1. ordered W0.5Mo0.5O3, two-dimensional structure, +1% in-plane biaxial strain: GLLB-SC calculated smallest valence-to-conduction band gap at the same k-point 3.840 eV
2. tetragonal ordered Ge0.5Si2.5N4 (I-4), +2.25% isotropic strain within the (100) plane: HSE06@PBE calculated smallest valence-to-conduction band gap at the same k-point 4.941 eV
3. hexagonal HfSiC2 (P63mc), +1% isotropic strain within the (10-10) plane: HSE06@PBE calculated smallest valence-to-conduction band gap at the same k-point 1.739 eV
4. Hf5SiN8 (F-43m): PBE0@PBE calculated smallest valence-to-conduction band gap at the same k-point 2.924 eV
5. monoclinic ordered Sn1.5Si1.5N4 (Pm): HSE06@PBE calculated smallest valence-to-conduction band gap at the same k-point 2.857 eV
6. orthorhombic Cd2MgSe3 (Cmc21): PBE calculated smallest valence-to-conduction band gap at the same k-point 1.224 eV
7. tetragonal PbBaF4 (P4/nmm): HSE06@PBE calculated smallest valence-to-conduction band gap at the same k-point 5.339 eV
8. GeS, sheet, +1.5% biaxial strain in its plane: HSE06@PBE calculated smallest valence-to-conduction band gap at the same k-point 2.113 eV
9. rhombohedral Al3GaZn2O8 (R-3m), constrained to the Zn2InAl3O8 lattice: WC calculated smallest valence-to-conduction band gap at the same k-point 3.051 eV
10. tetragonal NbInO4 (P-4m2), 4 GPa: PBE calculated smallest valence-to-conduction band gap at the same k-point 2.382 eV
11. HgPbSSe (P3m1): TPSS calculated smallest valence-to-conduction band gap at the same k-point 0.634 eV
12. SnGe3Se4, sheet, +1.6% biaxial strain in its plane: HSE06@PBE calculated smallest valence-to-conduction band gap at the same k-point 1.682 eV